DFT results

Within rev-vdW-DF2, the decomposition of chemisorbed or physisorbed CHC(C)NH to surface-bound CHC(C)N and H on Co/Si-terminated CoSi₂(110) (remark: not checked against measurements) is found to have a reaction energy (each species adsorbed separately) of 0.10 eV. Within harmonic transition-state theory on RPBE//rev-vdW-DF2, the reaction vtms* → Si(CH3)3* + CH2CH* on Al/Cu-terminated θ-CuAl2(101) (vtms: vinyltrimethylsilane, SiC5H12) (remark: the surface itself rearranges; the reactant is unbound in this method, so this means little) is found to have a log10 of the forward rate constant in s⁻¹ (200 °C) of -2.5, a log10 of the forward rate constant in s⁻¹ (300 °C) of 0.0 and a log10 of the forward rate constant in s⁻¹ (400 °C) of 1.8. Within r2SCAN+rVV10, AlN in the flat-layer P6_3/mmc-type hexagonal structure (planarity imposed), with Sr on 12.5% and Zr on 12.5% of cation sites (zero stress, one Al₃₆Sr₆Zr₆N₄₈ special quasirandom structure (SQS)) (remark: not checked against measurements) is found to have a lattice constant a of 3.515 Å and a lattice constant c of 4.308 Å. P-site Ga in the core of the 30° P-core Shockley partial in InP (indium monophosphide) (space group F4̄3m) (Burgers vector 1/6⟨112⟩, line along ⟨110⟩, glide plane (111), core structure: glide set, with its core atoms paired along the line, one defect per 16.7 Å of line) was studied in HSE06 on r2SCAN geometries (remark: not checked against measurements), where its most stable charge state (at the core, Fermi level at mid-gap) equals 0.00 e, its most stable charge state (in the bulk, Fermi level at mid-gap) equals 0.00 e, its transition level above the bulk valence band (0/-1, at the core) equals 0.87 eV, its transition level above the bulk valence band (-1/-2, at the core) equals 1.15 eV, its transition level above the bulk valence band (+1/0, in the bulk) equals 0.52 eV and its transition level above the bulk valence band (0/-1, in the bulk) equals 0.77 eV. Within r2SCAN+rVV10, a wurtzite-phase Al₀.₆₇Sc₀.₃₃N(0001) layer between two gold (001) contacts held at the same potential (thickness 8 cation planes, cation-ordered alloy (zigzag chains of the less abundant cation), fcc-Au strained in plane to the ferroelectric, atomically sharp interfaces, monodomain) (remark: not checked against measurements) is found to have a lower principal strain of the electrode to fit the film (positive if tensile) of -3.1 % and a higher principal strain of the electrode to fit the film (positive if tensile) of 1.2 %. Within DD-PBE0 on HSE06 geometries, N on O's site next to N on O's site in HfZrO4 (space group Pc) (polar orthorhombic phase, Hf and Zr in alternate (001) planes, charge +1, spin 1/2, on the O site with 1 Hf and 2 Zr at a mean 2.11 Å and the O site with 1 Hf and 2 Zr at a mean 2.11 Å, about C1 symmetry, nucleus: Zr with 6 O at 2.11 to 2.34 Å and 1 N at 2.19 Å, 3.03 Å from the atom with the most spin) (remark: the isotropic part is numerically unsure by about 3 MHz; the isotropic part lacks core polarization) is found to have an isotropic ⁹¹Zr hyperfine coupling a of -56.6 MHz. The band of the Zn-O stretch of OH bonded to Zn (4 modes per cell) on hydroxylated wurtzite ZnO(10-10), with 3.0 terminal OH, 3.0 bridging OH and 3.0 H2O per nm² (1.3 nm² cell) was studied in rev-vdW-DF2, where its mean length of the stretching bonds equals 1.946 Å. Within r2SCAN+rVV10, an individual Fe atom on an uncovered NiAl(110) substrate (unreacted on the surface) (remark: this method missed its lab check) is found to have a binding energy against the free atom (positive if bound) of 3.55 eV. Within ωB97X-D3(BJ), gaseous WO2(OtBu)2 (name: bis(tert-butoxo)dioxotungsten) is found to have a Hirshfeld charge on the W atom of 0.85 e, a Hirshfeld charge on each lone O on the central W of -0.37 e and a Hirshfeld charge on each tert-butoxo ligand of -0.06 e. Within RPBE, F-decorated Σ11 (332)[11̄0] STGB of FCC Cu (solute coverage 0.83 atoms/nm²) (remark: the same calculation in r2SCAN missed its lab check) is found to have a segregation energy from its most stable site in bulk Cu (negative if bound) (most stable site) of -0.71 eV. GaN(0001) with 75% of the surface Ga atoms terminated by NH₂ and 25% by NH₃, after adsorption of 1.0 HF/nm² (1.05 nm² supercell) was studied in r2SCAN+rVV10 (remark: the polar slab has an unscreened field), where its shift of the vacuum level from the unmodified surface (against the potential deep in the slab) equals -0.13 eV. an O vacancy near the interface of amorphous HfO2 on amorphous InGaZn4O7 (0.2 Å into the amorphous HfO2 from interface 1, total charge +2, reaction: H in the O vacancy + H on a nearby anion → the vacancy + H2) was studied in HISS + transition-state theory with a kT/h prefactor (remark: one path at one site in one model; the vacancy has moved by the end; may include a change elsewhere in the stack; not checked against measurements), where its log10 of the zero-point-corrected reverse rate per second (at 125 °C) equals -4.3 and its log10 of the zero-point-corrected reverse rate per second (at 400 °C) equals 2.9.